Calculated properties

| compound | case | method | result |
|---|---|---|---|
| O2 adsorbed on the (111) surface of iridium precovered with 1.9 hfac per nm² | 1.61 nm² cell, hfac: hexafluoroacetylacetonate | rev-vdW-DF2 | q_Bader(ads) -0.74 e; adsorption-induced work function change 0.03 eV; largest harmonic frequency of the adsorbed species 635 cm⁻¹ |
| CH2C adsorbed on Rh(100) | - | rev-vdW-DF2 | q_Bader(ads) -0.39 e; ΔΦ upon adsorption (1 adsorbate per 1.16 nm²) -0.23 eV; largest harmonic frequency of the adsorbed species 3045 cm⁻¹ |